First-principles data

Within DFT (r2SCAN), Gd_Ga in gallium nitride (GaN) is found to have a shortest Gd–N separation, defect charge 0 of 2.19 Å and a gadolinium displacement from the lattice site in the 0 charge state of 0.03 Å.
Within DFT (r2SCAN), Gd_Si in β-silicon nitride (remark: this charge state isn't settled) is found to have a shortest Gd–N separation, defect charge +2 of 2.23 Å, a gadolinium displacement from the lattice site in the +2 charge state of 2.26 Å, a shortest Gd–N separation, defect charge +1 of 2.22 Å and a gadolinium displacement from the lattice site in the +1 charge state of 2.15 Å.
Gd_Al in aluminum nitride (AlN) was studied in DFT (r2SCAN), where its shortest Gd–N separation, defect charge +1 equals 2.16 Å and its gadolinium displacement from the lattice site in the +1 charge state equals 0.16 Å.